Simulation summary

Pt$_{2}$La$_{2}$SbP [P3m1, #156]
functional: DFT (LDA)
density of states N(E) averaged over approximately E$_{F}$ ± 0.4 eV: 0.427 states/eV per atom